DFT results

Task: estimate the HSE06 hybrid DFT result for RbKP2F8 (C2).
Answer: theoretical E_gap 6.0 eV

Task: estimate the HSE06 hybrid DFT result for gallium sesquiselenide (Cc, #9) (constrained to the Ga2S3 lattice).
Answer: theoretical E_gap 2.1 eV
Experiment gives unstrained Ga2Se3 (β, Cc) a band gap of 2.04 eV (77 K, indirect, electroabsorption).

Q: What does HISS give for RuIr3 (P-6m2, #187)?
A: The theoretical E_gap is 0.0 eV.

Task: estimate the HSE06 hybrid DFT result for cubic Laves phase TiCo2 (ε_biax = +2% in the (110) plane).
Answer: theoretical E_gap 0.0 eV

Task: estimate the GGA-PBEsol result for Ba2LaBiO6 (C2/m, #12) (-4.5% axial strain in the [010] direction).
Answer: theoretical E_gap 2.1 eV
Experimentally, unstrained Ba2LaBiO6 (monoclinic double perovskite, C2/m) has an optical gap of 1.77 eV (powder, diffuse reflectance).

Q: What does HSE06 hybrid DFT give for CdB2PbO6 (R-3, #148) (+2.4% biaxial strain in (10-10), no Poisson relaxation)?
A: The theoretical E_gap is 2.5 eV.

Task: estimate the HSE06 hybrid DFT result for HfNb3Ti2N6 (P3m1, #156).
Answer: theoretical E_gap 0.0 eV

Task: estimate the HSE12s result for Pt2Cu3Al3 (P-62m, #189) (constrained to the Ni2Cu3Al3 lattice).
Answer: theoretical E_gap 0.0 eV